We ran r2SCAN meta-GGA on Sc5Si2Sb (I4/mcm) (remark: metallic, and in good metals electrons carry most of the heat) and found that its bulk over shear modulus is 1.69, its longitudinal sound speed is 6.17 km/s, its transverse sound speed is 3.55 km/s, its mean sound speed is 3.94 km/s, its Debye temperature is 427 K and its minimum lattice thermal conductivity is 0.98 W/(m K).

We ran r2SCAN meta-GGA on CuGa₃Ta₂ (P6₃/mmc, #194) (remark: metallic, and in good metals electrons carry most of the heat) and found that its bulk over shear modulus is 1.65, its longitudinal sound speed is 5.24 km/s, its transverse sound speed is 3.04 km/s, its mean sound speed is 3.37 km/s, its Debye temperature is 410 K and its minimum lattice thermal conductivity is 1.1 W/(m K).

We ran r2SCAN meta-GGA on As₄SbSc₅ (I4/m, #87) (remark: metallic, and in good metals electrons carry most of the heat) and found that its bulk over shear modulus is 1.57, its longitudinal sound speed is 5.65 km/s, its transverse sound speed is 3.32 km/s, its mean sound speed is 3.68 km/s, its Debye temperature is 394 K and its minimum lattice thermal conductivity is 0.88 W/(m K).

We ran r²SCAN+rVV10 on C₁₆H₁₄Cl₂Cu₂N₂O₂ (P2₁/c, #14) and found that its bulk over shear modulus is 2.29, its longitudinal sound speed is 3.84 km/s, its transverse sound speed is 2.02 km/s, its mean sound speed is 2.25 km/s, its Debye temperature is 307 K and its minimum lattice thermal conductivity is 0.92 W/(m K).

When CoNiO₆Y₂ (P2₁/c, #14) is calculated with r²SCAN+U, the bulk over shear modulus is 2.39, the longitudinal sound speed is 7.00 km/s, the transverse sound speed is 3.63 km/s, the mean sound speed is 4.06 km/s, the Debye temperature is 550 K and the minimum lattice thermal conductivity is 1.6 W/(m K).

We ran r2SCAN meta-GGA on S₅SbSc₆ (C2/m, #12) (remark: metallic, and in good metals electrons carry most of the heat) and found that its bulk over shear modulus is 1.76, its longitudinal sound speed is 6.49 km/s, its transverse sound speed is 3.69 km/s, its mean sound speed is 4.11 km/s, its Debye temperature is 458 K and its minimum lattice thermal conductivity is 1.1 W/(m K).

When MgV2Ir3 (P4/mmm) is calculated with r2SCAN meta-GGA (remark: metallic, and in good metals electrons carry most of the heat), the bulk over shear modulus is 1.85, the longitudinal sound speed is 5.19 km/s, the transverse sound speed is 2.91 km/s, the mean sound speed is 3.24 km/s, the Debye temperature is 398 K and the minimum lattice thermal conductivity is 1.0 W/(m K).

We ran r2SCAN meta-GGA on Sc4Co7Ge6 (Im-3m) (remark: metallic, and in good metals electrons carry most of the heat) and found that its bulk over shear modulus is 1.41, its longitudinal sound speed is 6.23 km/s, its transverse sound speed is 3.76 km/s, its mean sound speed is 4.16 km/s, its Debye temperature is 514 K and its minimum lattice thermal conductivity is 1.3 W/(m K).